r2SCAN predicts that La8MgIr24Ga15 in Cmm2, no. 35 (spin-unpolarized) has a density of 13.27 g/cm³, a cohesive energy of 5.87 eV/atom and a states at Fermi level of 0.584 per eV per atom.
r2SCAN predicts that NiSn in P63/mmc, no. 194 has a density of 8.67 g/cm³, an energy above competing phases of -3 meV/atom, a cohesive energy of 4.17 eV/atom and a states at Fermi level of 0.48 per eV per atom.
r2SCAN predicts that Sc5Ge2 in C2/c has a density of 4.03 g/cm³, an energy above competing phases of 59 meV/atom, a cohesive energy of 4.62 eV/atom and a states at Fermi level of 0.59 per eV per atom.
LDA gives L12 YIn3 a density of 7.84 g/cm³, an energy above competing phases of -99 meV/atom and a states at Fermi level of 0.49 per eV per atom.
r2SCAN gives Cu2B2SeS3 in C2, no. 5 a density of 4.57 g/cm³, an energy above competing phases of 21 meV/atom and a cohesive energy of 4.32 eV/atom.
r2SCAN+rVV10 gives Rb2C2O4 in Pbam, no. 55 a density of 3.45 g/cm³, an energy above competing phases of 29 meV/atom and a cohesive energy of 5.27 eV/atom.
r2SCAN predicts that Ta2NbRu3 in Pmma, no. 51 has a density of 13.33 g/cm³, an energy above competing phases of 47 meV/atom, a cohesive energy of 7.22 eV/atom and a states at Fermi level of 0.51 per eV per atom.
LDA predicts that BaPt3Cu2 in P6/mmm, no. 191 has a density of 13.73 g/cm³, an energy above competing phases of -15 meV/atom and a states at Fermi level of 0.50 per eV per atom.
In the lab, Ni (Fm-3m) shows a density of 8.91 g/cm³ (fcc, 298 K) and a cohesive energy of 4.435 eV per atom. r2SCAN predicts that gamma-Ni has a density of 9.27 g/cm³, an energy above competing phases of 0 meV/atom, a cohesive energy of 4.65 eV/atom and a states at Fermi level of 1.18 per eV per atom.
r2SCAN gives Bi4Te5S in R-3m, no. 166 a density of 7.18 g/cm³, an energy above competing phases of 3 meV/atom and a cohesive energy of 2.64 eV/atom.
r2SCAN+rVV10 gives Ra3SrTi4O12 in I4mm, no. 107 a density of 7.25 g/cm³, an energy above competing phases of 16 meV/atom and a cohesive energy of 6.44 eV/atom.
r2SCAN predicts that Rh18Zn11B8 in P4/mbm, no. 127 has a density of 9.87 g/cm³, an energy above competing phases of 6 meV/atom, a cohesive energy of 4.90 eV/atom and a states at Fermi level of 0.26 per eV per atom.
r2SCAN predicts that Cr5SiB2 in I4/mcm, no. 140 (spin-unpolarized) has a density of 6.47 g/cm³, a cohesive energy of 4.55 eV/atom and a states at Fermi level of 0.898 per eV per atom.
In the lab, LiGdMo2O8 (scheelite, I41/a) shows a density of 5.25 g/cm³ (single crystal, X-ray). r2SCAN predicts that scheelite-type LiGdMo2O8 in I-4, no. 82 has a density of 5.38 g/cm³, an energy above competing phases of 5 meV/atom and a cohesive energy of 5.88 eV/atom.
r2SCAN+rVV10 gives VWAsP in Pmn21, no. 31 a density of 9.53 g/cm³, an energy above competing phases of 56 meV/atom, a cohesive energy of 5.48 eV/atom and a states at Fermi level of 0.46 per eV per atom.
r2SCAN+rVV10 gives Gd2Sb in I4/mmm, no. 139 a density of 8.39 g/cm³, an energy above competing phases of -20 meV/atom, a cohesive energy of 4.81 eV/atom and a states at Fermi level of 0.47 per eV per atom.
r2SCAN+rVV10 gives Cr5Se8 in C2/m a density of 5.08 g/cm³, an energy above competing phases of 28 meV/atom, a cohesive energy of 3.88 eV/atom and a states at Fermi level of 0.19 per eV per atom.
r2SCAN gives Hf6Zr3N in P63/mcm, no. 193 a density of 10.86 g/cm³, an energy above competing phases of 25 meV/atom, a cohesive energy of 6.42 eV/atom and a states at Fermi level of 0.63 per eV per atom.
r2SCAN predicts that TbPt7Ge2 in I4/mmm, no. 139 has a density of 16.37 g/cm³, an energy above competing phases of 108 meV/atom and a states at Fermi level of 0.37 per eV per atom.
rev-vdW-DF2 predicts that Ga2SeS in P-3m1 has a density of 4.42 g/cm³ and an energy above competing phases of 11 meV/atom.
r2SCAN+rVV10 predicts that tetradymite-type Sb2Te2Se has a density of 6.18 g/cm³, an energy above competing phases of -12 meV/atom and a cohesive energy of 2.86 eV/atom.
r2SCAN gives RuTe8S7O32 in P1 a density of 4.17 g/cm³ and a cohesive energy of 3.86 eV/atom.
r2SCAN gives CaNiSi in Pnma a density of 4.15 g/cm³, an energy above competing phases of 84 meV/atom, a cohesive energy of 4.31 eV/atom and a states at Fermi level of 0.58 per eV per atom.
r2SCAN gives Cu2Te2Se in P-1, no. 2 a density of 6.28 g/cm³, an energy above competing phases of 105 meV/atom, a cohesive energy of 2.98 eV/atom and a states at Fermi level of 0.22 per eV per atom.
r2SCAN predicts that BaZnSbF in P4/nmm has a density of 5.89 g/cm³, an energy above competing phases of -21 meV/atom and a cohesive energy of 3.73 eV/atom.
r2SCAN predicts that PrZn8Ti7F48 in R-3, no. 148 has a density of 3.74 g/cm³, an energy above competing phases of 37 meV/atom and a states at Fermi level of 0.23 per eV per atom.
r2SCAN predicts that Ti4Rh3 in R-3, no. 148 has a density of 8.01 g/cm³, an energy above competing phases of 37 meV/atom, a cohesive energy of 5.72 eV/atom and a states at Fermi level of 0.90 per eV per atom.
r2SCAN gives Nb3GaC2 in P63/mmc a density of 7.72 g/cm³, an energy above competing phases of -12 meV/atom, a cohesive energy of 6.86 eV/atom and a states at Fermi level of 0.26 per eV per atom.
r2SCAN+rVV10 gives YIrCu in Pnma, no. 62 a density of 10.68 g/cm³, an energy above competing phases of 98 meV/atom, a cohesive energy of 5.85 eV/atom and a states at Fermi level of 0.48 per eV per atom.
HSE06 gives Ca7ZnV8O16 in C2/m, no. 12 a density of 4.62 g/cm³ and an energy above competing phases of 70 meV/atom.
r2SCAN predicts that NdCoSi2 in Cmcm, no. 63 has a density of 6.29 g/cm³, an energy above competing phases of -19 meV/atom and a states at Fermi level of 0.47 per eV per atom.
r2SCAN+rVV10 predicts that Hg2In2S in R-3m, no. 166 has a density of 9.16 g/cm³, an energy above competing phases of 29 meV/atom, a cohesive energy of 2.22 eV/atom and a states at Fermi level of 0.34 per eV per atom.